Simulation summary

## ZnUO4 (space group Imma)
DD-r2SCANH with spin-orbit coupling results
calculated Eg: 3.66 eV

## orthorhombic MgBeTe₂ (space group Pna2₁), start: r²SCAN
GW (G0W0@r2SCAN) results
calculated Eg: 3.96 eV

## orthorhombic V₂MoO₈ (space group Cmm2)
HSE results
calculated Eg: 2.12 eV

## rhombohedral CdInAsS (space group R3m)
r2SCAN+rVV10 results
calculated Eg: 0.53 eV

## Si4O7Te (space group P-3)
HSE results
calculated Eg: 4.72 eV

## NiIn3 (space group Cm)
r²SCAN results
calculated Eg: 0.00 eV

## monoclinic InGa₂Te₃ (space group C2/m)
HSE results
calculated Eg: 1.53 eV

## monoclinic Zn₂BeSe₃ (space group Cc)
DD-r2SCANH with spin-orbit coupling results
calculated Eg: 3.52 eV